Computed values

Pt2PdSi4 (space group R-3m)
functional: HSE06
theoretical energy gap: 0.0 eV

VPd3Cu2 (space group P4/mmm), (110) surface, 11.6 Å film
functional: HSE06
theoretical energy gap: 0.0 eV

BaCo$_2$N$_2$(101) (space group No. 140), 7.5 Å film
functional: HISS+SOC
theoretical energy gap: 0.0 eV

NaLiCuAs (space group No. 40)
functional: SOGGA
theoretical energy gap: 0.2 eV

FeAuSb$_4$(110) (space group No. 10), 6.3 Å film
functional: WC
theoretical energy gap: 0.0 eV

NbSe$_2$Cl$_2$ (space group No. 2)
functional: GW (G0W0 from PBE)
theoretical energy gap: 1.9 eV

Mg4Ag5Bi (space group P4/mmm), (110) surface, 7.1 Å film
functional: HSE06
theoretical energy gap: 0.0 eV

Rb$_3$K$_2$CuAs$_2$ (space group No. 166)
functional: GAM
remark: doubtful: the gap is so narrow that the bands may be crossed or inverted
theoretical energy gap: 0.1 eV

VSiO3 (space group C2/c)
functional: HSE03
remark: not the ground state
theoretical energy gap: 2.1 eV

wurtz-stannite Ag$_2$CdGeS$_4$
functional: HSE06
theoretical energy gap: 1.8 eV
measured: Ag2CdGeS4 (orthorhombic): band gap 2.32 eV

TiCu$_2$(100) (space group No. 63), 7.9 Å film
functional: HSE06
theoretical energy gap: 0.0 eV

Hf5RhSb2 (space group I4/mcm), (101) surface, 4.9 Å film
functional: r²SCAN
theoretical energy gap: 0.0 eV

CaLa$_2$As$_2$(100) (space group No. 127), 8.0 Å film
functional: r²SCAN+D3(BJ)
theoretical energy gap: 0.0 eV

V$_{11}$Ir(001) (space group No. 71), 6.2 Å film
functional: r²SCAN
theoretical energy gap: 0.0 eV

Mg$_3$Sc$_4$Hf(110) (space group No. 123), 6.8 Å film
functional: HSE06
theoretical energy gap: 0.0 eV

MgBeZnTe3 (space group P3m1)
functional: LDA
theoretical energy gap: 1.7 eV

SrScCuSeTe$_2$(110) (space group No. 63), 11.9 Å film
functional: HSE06
theoretical energy gap: 1.5 eV

MgCuP (space group P63mc), (11-20) surface, 7.9 Å film
functional: HSE12s
theoretical energy gap: 1.7 eV

Zr$_2$Zn$_3$Al$_3$ (space group No. 47)
functional: PBEsol
theoretical energy gap: 0.0 eV

AuCuGa$_2$O$_4$(11$\bar{2}$0) (space group No. 187), 4.5 Å film
functional: HISS+SOC
theoretical energy gap: 1.9 eV

Ca$_6$VS$_7$O (space group No. 107)
functional: HSE06
theoretical energy gap: 2.7 eV

Sb3AsSe6 (space group P21/m), sheet, 1 layer
functional: HISS
theoretical energy gap: 1.4 eV

Ti$_3$TaNb$_2$Ru$_6$(10$\bar{1}$0) (space group No. 164), 11.4 Å film
functional: HISS
theoretical energy gap: 0.0 eV

Ca$_3$Ga$_2$Ge$_4$(010) (space group No. 12), 4.1 Å film
functional: r²SCAN
theoretical energy gap: 0.2 eV